compound & case & method & remark & result \\
\hline
single H trapped at an O vacancy in amorphous Ga–Sn–O with an Ga:Sn cation ratio of 1:1 & site-averaged & HSE06 & a learned potential made the glass; not checked against measurements; leaves out levels buried in the valence band, so may be too shallow; some of its traps are shallow in r2SCAN, and may ionise in a larger cell & filled Kohn-Sham defect level relative to the conduction band minimum (charge -1) -0.84 eV \\
an O vacancy in amorphous In-Ga-Sn-Zn oxide (In:Ga:Sn:Zn = 2:1:1:2) & mean over sites & DD-PBE0 & a learned potential made the glass; leaves out levels buried in the valence band, so may be too shallow; some of its traps are shallow in r2SCAN, and may ionise in a larger cell & filled Kohn-Sham defect level relative to the conduction band minimum (charge 0) -1.85 eV \\
oxygen vacancy (V_O) in amorphous indium yttrium oxide with In:Y = 5:1 & O site coordinated to 3 In, mean of 5 sites & HSE06 & a learned potential made the glass; probably too shallow; leaves out levels buried in the valence band; some of its traps are shallow in r2SCAN, and may ionise in a larger cell & filled Kohn-Sham defect level relative to the conduction band minimum (charge 0) -0.99 eV \\
an O vacancy in amorphous In-Sn-Zn oxide (In:Sn:Zn = 1:1:1) & mean over sites & DD-PBE0 & a learned potential made the glass; leaves out levels buried in the valence band, so may be too shallow; some of its traps are shallow in r2SCAN, and may ionise in a larger cell & filled Kohn-Sham defect level relative to the conduction band minimum (charge 0) -1.53 eV \\
single H trapped at an O vacancy in amorphous Sn–Zn–O with an Sn:Zn cation ratio of 2:1 & site-averaged & HISS & a learned potential made the glass; not checked against measurements; leaves out levels buried in the valence band, so may be too shallow; some of its traps are shallow in r2SCAN, and may ionise in a larger cell & filled Kohn-Sham defect level relative to the conduction band minimum (charge -1) -1.34 eV \\
H_O (one H on an O site) in amorphous In-Ga-Mg oxide with In:Ga:Mg = 1:1:1 & site-averaged & r2SCAN & a learned potential made the glass; not checked against measurements; leaves out levels buried in the valence band, so may be too shallow; some of its traps are shallow in r2SCAN, and may ionise in a larger cell & filled Kohn-Sham defect level relative to the conduction band minimum (charge -1) -0.56 eV \\